DFT results

Task: estimate the DFT (PBEsol) result for the band of the torsion of CH3 bonded to N (mixed with the skeletal bend at Hf bonded to Ge and three N; 3 modes per cell) at the reacting site after the step Ge-H* + Hf(NMe2)4 → Ge-Hf(NMe2)3* + HNMe2 on Ge(100)-(2×1) with the dangling bond of each dimer atom saturated by H (supercell cross-section 1.3 nm²) (remark: not checked against measurements; the product may have lower forms; rough, from few k-points).
Answer: I<sub>IR</sub> per cell (in-plane, x + y) 18 km/mol

Q: What does rev-vdW-DF2 give for the band of the Si-H stretch of SiH bonded to three Si (3 modes per cell) at the reacting site before the step Si-H* + Si(nPr)Cl3 → Si-Si(nPr)Cl2* + HCl on Si(100)-(2×1) with the dangling bond of each dimer atom saturated by H (supercell cross-section 1.2 nm²) (remark: not checked against measurements)?
A: The IR intensity per cell with the field normal to the surface is 52 km/mol.

Task: estimate the DFT (PBEsol) result for the band of the symmetric Si-N stretch of N bonded to two C and Si (one mode per cell) at the reacting site after the step O-H* + SiMe2(NMe2)2 → O-SiMe(NMe2)2* + CH4 on alpha-cristobalite SiO<sub>2</sub> (101) surface carrying 4.9 × 10¹⁴ single silanols/cm² (supercell cross-section 1.6 nm²) (remark: not checked against measurements; the product may have lower forms; less sure, as it couples to atoms that were held; rough, from few k-points).
Answer: I<sub>IR</sub> per cell (in-plane, x + y) 26 km/mol

Q: What does rev-vdW-DF2 give for the band of the N-H stretch of NH bonded to Mo and N (mixed with the antisymmetric N-H stretch of hydrogen-bonded NH2 bonded to N; one mode per cell) at the reacting site after the step N-MoF5* + N2H4 → N-MoF4(NHNH2)* + HF (earlier: MoF6 binds at N-H and loses F as HF; one surface proton had also moved) on β-Si3N4(0001) with 6.0 NH2 and 6.0 NH per nm² (1.5 nm² cell) (remark: not checked against measurements; the product may have lower forms)?
A: The IR intensity per cell with the field normal to the surface is 4.1 km/mol.

Q: What does DFT (PBEsol) give for the band of the rock of CH3 bonded to Si (mixed with the bend of OH bonded to two Al; the highest in wavenumber of 3 such; 3 modes per cell) at the reacting site after the step O-H* + SiMe3Cl → O-SiMe3* + HCl on α-Al<sub>2</sub>O<sub>3</sub>(0001) (hydroxylated, bridging OH: 15.3 nm⁻²) (supercell cross-section 1.4 nm²) (remark: not checked against measurements; the product may have lower forms; rough, from few k-points)?
A: The I<sub>IR</sub> per cell (in-plane, x + y) is 250 km/mol.

Task: estimate the rev-vdW-DF2 result for the band of the rock of NH2 bonded to Ga (mixed with the wag of NH2 bonded to Ga; 6 modes per cell) on GaN(10-10), with one NH2 on each top Ga and one H on each top N (1.0 nm² cell) (remark: not checked against measurements).
Answer: IR intensity per cell with the field normal to the surface 1.6 km/mol

Q: What does DFT (PBEsol) give for the band of the antisymmetric Si-Cl stretch of Cl bonded to Si (one mode per cell) at the reacting site after the step SiH2Cl2(g) → SiHCl2* + H* (at the two atoms of one dimer (bare Si and bare Si)) on clean Si0.5Ge0.5(001)-2×1 (supercell cross-section 2.5 nm²) (remark: not checked against measurements; the product may have lower forms; rough, from few k-points)?
A: The I<sub>IR</sub> per cell (in-plane, x + y) is 110 km/mol.